| Crystal | Symmetry | Method | Result |
|---|---|---|---|
| In2CeTlCl6 | R3, No. 146 | r2SCAN+U | volume per atom 34.1 Å^3/atom |
| NbTiO4 | P21/c, No. 14 | r2SCAN+U | largest spin magnetic moment in an atom-centered sphere 0.66 μB; stabilization energy of the best altermagnetic state over the best competing magnetic state -17 meV per magnetic atom |